DFT results

Compound & Symmetry & System & Method & Result \\
\hline
normal spinel magnesium orthotitanate & - & - & r²SCAN & mean atomic volume 10.5 Å^3/atom \\
Ba$_{2}$Ta$_{2}$O$_{7}$ & Cmcm, no. 63 & - & G0W0 with spin-orbit coupling & calculated band gap 4.84 eV \\
K$_{3}$In$_{2}$Te$_{4}$ (100) & P$\bar{1}$, no. 2 & - & r²SCAN & E$_{vac}$ − E$_{VBM}$ 3.91 eV \\
CdZn3Se4 & P-43m & interstitial Cl & the study of a defect (r2SCAN, against HSE06's band edges) & E$_{form}$ (mid-gap Fermi level, growth conditions favoring the defect) 2.52 eV; formation energy of the interstitial with the Fermi level at midgap, referenced to the pure element 1.22 eV \\
Ag2HgSnTe3S & Cm & Sn monovacancy (V_Sn) & the study of a defect in DD-RSH-CAM (with r2SCAN+rVV10's lattice and size correction) & DD-RSH-CAM donor transition level below the conduction band minimum 0.37 eV; deepest defect level from the nearest band edge (DD-RSH-CAM) 0.34 eV \\
Hf3C2N & P-3m1 & interstitial Si & r²SCAN & change in total magnetic moment of the cell on adding one Si atom 0.00 μ_B \\
RuIn$_{3}$ & P4$_{2}$/mnm, no. 136 & - & HSE06+D3 & calculated band gap 0.45 eV \\
RuIr$_{3}$O$_{8}$ & Immm, no. 71 & neutral O vacancy (V$_{\mathrm{O}}$), O-rich & r²SCAN & formation energy E$_{f}$ 3.71 eV \\